Task: estimate the DFT (LDA) result for Pd₂LaSbP(1 0 0) surface (space group No. 129) (4.5 Å thick).
Answer: workfunction 4.6 eV

Q: What does DFT-HSE06 give for an indium atom occupying a silicon lattice site (In_{Si}) in wurtz-stannite FeCu₂SiS₄ (1 out of 4)?
A: The calculated largest spacing between adjacent energy levels near the Fermi level is 1.820 eV, the calculated HOMO-LUMO gap is 0.000 eV, the total spin moment ms of the cell is 15 μB and the highest spin magnetic moment among all atomic sites is 3.502 μB.

Q: What does HISS give for Y₂MgF₈(1 1 0) surface (space group No. 12) (11.0 Å thick)?
A: The ionization energy is 10.4 eV.

Q: What does DFT-HSE06 give for the (110) surface of Y4CN (space group Imma) (5.0 Å film) (remark: doubtful: it includes the strain energy of another functional's geometry)?
A: The surface energy is 0.9 J/m².

Task: estimate the DFT-PBEsol result for Ag2SnTiS4 (space group Pmn21).
Answer: G_Hill 6.36 GPa, polycrystalline Young's modulus (Hill) 18.14 GPa, Poisson's ratio from the Hill-averaged bulk and shear moduli 0.426, longitudinal acoustic velocity (polycrystalline average) 3.280 km/s and speed of sound (shear waves, polycrystal) 1.176 km/s

Task: estimate the DFT-PBEsol result for a cobalt atom occupying an iridium lattice site (Co_{Ir}) in Bi₂IrMg₆ (space group No. 157) (1 out of 6).
Answer: near-Fermi-level density of states (DOS, window half-width ≈ 0.4 eV) 0.357 states/eV per atom, spin polarization around the Fermi energy -3.29 % and highest spin magnetic moment among all atomic sites 0.627 μB

Q: What does DFT-r2SCAN give for CuGdO₂(112̄0) surface (space group No. 166) (3.6 Å thick)?
A: The calculated bandgap is 2.6 eV.

Q: What does HISS give for Al₃Zn(1 1 0) surface (space group No. 123) (10.0 Å thick) (remark: doubtful: it includes the strain energy of another functional's geometry)?
A: The surface energy is 1.0 J/m².

Q: What does DFT-r2SCAN give for FrRbCu2Te2 (space group Cm)?
A: The E_form is -0.7 eV/atom.

Task: estimate the DFT-HSE06 result for a neutral copper-on-aluminum antisite defect (Cu_{Al}) in Al₂CuRh (space group No. 225) (32-atom host supercell, chemical potentials taken from the elemental phases) (remark: doubtful: it includes the strain energy of another functional's geometry).
Answer: formation energy E_f 0.9 eV

Task: estimate the HISS result for a nickel atom occupying a cobalt lattice site (Ni_{Co}) in Al₂Cu₂Co (space group No. 107) (1 out of 5).
Answer: near-Fermi-level density of states (DOS, window half-width ≈ 0.4 eV) 0.193 states/eV per atom, spin polarization around the Fermi energy -17.15 %, total spin moment ms of the cell 6.679 μB and highest spin magnetic moment among all atomic sites 1.775 μB

Task: estimate the SG4 result for Ga₂CuPtCa(1 0 0) surface (space group No. 129) (4.3 Å thick) (remark: doubtful: it includes the strain energy of another functional's geometry).
Answer: surface energy 1.2 J/m²

Task: estimate the SCAN result for In₂SbBi(1 1 0) surface (space group No. 122) (4.7 Å thick) (remark: doubtful: it includes the strain energy of another functional's geometry).
Answer: surface energy 0.4 J/m²

Task: estimate the DFT-HSE06 result for a neutral hafnium interstitial (Hfᵢ) in HfY₂MgO₆ (space group No. 146) (40 atoms/cell).
Answer: calculated largest spacing between adjacent energy levels near the Fermi level 4.146 eV and calculated HOMO-LUMO gap 1.028 eV

Q: What does PBEsol+SOC give for VHf₃S₄Se₄ (space group No. 6)?
A: The near-Fermi-level density of states (DOS, window half-width ≈ 0.4 eV) is 0.341 states/eV per atom, the highest spin magnetic moment among all atomic sites is 1.179 μB and the magnitude of the largest atomic orbital magnetic moment is 0.024 μB.

Task: estimate the HSE03 result for rocksalt CeO(0 0 1) surface (14.8 Å thick).
Answer: near-Fermi-level density of states (DOS, window half-width ≈ 0.2 eV) 0.644 states/eV per atom

Task: estimate the DFT-r2SCAN result for AlAg₆(0001) surface (space group No. 148) (7.0 Å thick) (remark: doubtful).
Answer: near-Fermi-level density of states (DOS, window half-width ≈ 0.2 eV) 0.332 states/eV per atom

Task: estimate the DFT (LDA) result for a silver atom occupying a zinc lattice site (Ag_{Zn}) in ZnHg₂CdTe₄ (space group No. 111) (1 out of 4) (remark: doubtful: it includes the strain energy of another functional's geometry).
Answer: substitution energy E_sub 1.0 eV

Task: estimate the HSE06+D3 result for a freestanding sheet of Bi₂MgF₁₂ (space group No. 2) (1-layer).
Answer: calculated lowest direct band-gap energy E_dir 4.981 eV

Task: estimate the DFT-HSE06 result for Zn₅Pd₆Y(0 1 0) surface (space group No. 65) (18.5 Å thick).
Answer: calculated bandgap 0.0 eV

Task: estimate the PBEsol+DMFT result for VN (space group I41md).
Answer: largest persistent d-electron local moment in the paramagnet 0.000 μB and largest instantaneous d-electron local moment 1.668 μB

Task: estimate the PBEsol+DMFT result for Mo₈WNb₃(0 0 1) surface (space group No. 71) (9.5 Å thick).
Answer: largest persistent d-electron local moment in the paramagnet 0.289 μB, largest instantaneous d-electron local moment 1.875 μB and quasiparticle mass enhancement 1.139

Q: What does DFT-HSE06 give for a neutral vacancy on the oxygen sublattice (V_{O}) (1-fold site) in W₂InKO₈ (space group No. 164) (36 atoms/cell)?
A: The calculated HOMO-LUMO gap is 3.210 eV.

Q: What does DFT-HSE06 give for AgPd₈Fe₂(1 0 0) surface (space group No. 12) (13.2 Å thick)?
A: The calculated bandgap is 0.0 eV.